Computed values

CaCo<sub>2</sub>Ge<sub>2</sub> (I4/mmm) was studied in DFT (LDA), where its density of states within about 0.2 eV of the Fermi level equals 0.437 states/eV per atom.
Within DFT (LDA), AlCu (Pm-3m) (using the RhAl cell parameters) is found to have a density of states within about 0.2 eV of the Fermi level of 0.325 states/eV per atom, a mean Fermi velocity of 9.025 10⁵ m/s, an elastic constant C11 of 110.2 GPa, an elastic constant C12 of 123.8 GPa and an elastic constant C44 of 44.29 GPa.
AuSScTe (R3m) was studied in LAK (remark: doubtful), where its density of states within about 0.2 eV of the Fermi level equals 0.029 states/eV per atom.
Within DFT (LDA), GaSb (I-4m2) (-2.25% uniaxial strain along [110], other dimensions held) is found to have a density of states within about 0.2 eV of the Fermi level of 0.375 states/eV per atom, a mean Fermi velocity of 12.34 10⁵ m/s and a uniaxial stress, positive in tension of -3.251 GPa.